1. Sr2NpMoO6 (space group P21/c): r2SCAN+U E_form -3.08 eV per atom
2. radium hydride (RaH2) (space group P6_3/mmc): r2SCAN meta-GGA E_form -0.52 eV per atom
3. Tl3CuZn2F9 (space group C2/m): r2SCAN+U E_form -2.21 eV per atom
4. thallium holmium indium iodide (Tl2HoInI6) (space group R3): r2SCAN+rVV10 E_form -0.99 eV per atom
5. strontium zinc nickel oxide (Sr3ZnNiO6) (space group R-3c): r2SCAN+U E_form -2.30 eV per atom
6. intermetallic SrMgNi4 (space group F-43m): r2SCAN meta-GGA E_form 0.02 eV per atom
7. intermetallic Mg2Pd8Pt3 (space group P-1): r2SCAN meta-GGA E_form -0.33 eV per atom
8. intermetallic Ti4TaIr5 (space group P4/mmm): r2SCAN meta-GGA E_form -0.88 eV per atom
9. WRh3Al2 (space group P4/mmm): r2SCAN meta-GGA E_form -0.80 eV per atom
10. Li2ZnGeS4 (space group Pna21): r2SCAN meta-GGA E_form -1.04 eV per atom
11. La4CuTe3 (space group P2/c): r2SCAN+rVV10 E_form -1.37 eV per atom
12. intermetallic LaYPd (space group P2_1/c): r2SCAN meta-GGA E_form -0.57 eV per atom
13. intermetallic YZnAl (space group C2/m): r2SCAN meta-GGA E_form -0.52 eV per atom
14. InBa2AsTe5 (space group Cmc2_1): r2SCAN+rVV10 E_form -1.06 eV per atom
15. calcium lead sulfide (Ca5PbS6) (space group C2/m): r2SCAN meta-GGA E_form -2.15 eV per atom
16. magnesium silver phosphide (MgAg4P2) (space group R-3m): r2SCAN meta-GGA E_form -0.02 eV per atom
17. intermetallic SrCaAu4In2 (space group R-3m): r2SCAN meta-GGA E_form -0.63 eV per atom
18. intermetallic MgCoNiIn (space group F-43m): r2SCAN meta-GGA E_form -0.06 eV per atom
19. K3SbSeS3 (space group R3c): r2SCAN+rVV10 E_form -1.07 eV per atom
20. Sr2Au3In6 (space group P-62m): r2SCAN meta-GGA E_form -0.55 eV per atom
21. Gd6PoO12 (space group R-3): r2SCAN meta-GGA E_form -3.19 eV per atom
22. V3O5F (space group P-1): r2SCAN+U E_form -2.57 eV per atom
23. Ca3LaV4O12 (space group Pm): r2SCAN+U E_form -3.03 eV per atom
24. TiNiSi-type CoMnSi: r2SCAN meta-GGA E_form -0.46 eV per atom
25. magnesium platinum silicide (Mg2Pt4Si3) (space group Cmce): r2SCAN meta-GGA E_form -0.78 eV per atom
26. Rb2SiBrCl5 (space group I4mm): r2SCAN+rVV10 E_form -1.77 eV per atom
27. C16H16NOP (space group P21): r2SCAN+rVV10 E_form -0.06 eV per atom
28. HfZrNiAs (space group P21/m): r2SCAN meta-GGA E_form -0.91 eV per atom
29. Ba6Sb2PI3 (space group C2/m): r2SCAN+rVV10 E_form -1.68 eV per atom
30. intermetallic YMgRh4In2 (space group P4/mmm): r2SCAN meta-GGA E_form -0.71 eV per atom
31. Ca3Ni2Zn9 (space group Immm): r2SCAN meta-GGA E_form -0.26 eV per atom
32. InTi2Br8 (space group C2/m): r2SCAN+U+rVV10 E_form -1.12 eV per atom